BaGdAuSe3 in Cmcm, No. 63 by r2SCAN+rVV10 → average electron effective mass 1.10 m0
KCuZnS2 in Cmme, No. 67 by r2SCAN → average electron effective mass 0.43 m0